First-principles data

beta-gallium oxide (#12), lithium-aluminum pair (Li_i–Al_Ga), charge +1, on the Ga site with 6 O at 1.94 to 2.07 Å, atom: Li with 4 O at 1.76 to 2.26 Å and 4 Ga at 2.31 to 2.60 Å, part of the defect by HSE06 ΔSCF on r2SCAN geometries (remark: such values missed their lab check, which had only other elements) -> Li 1s binding energy minus that of lithium substituting for gallium in charge state -2 2.24 eV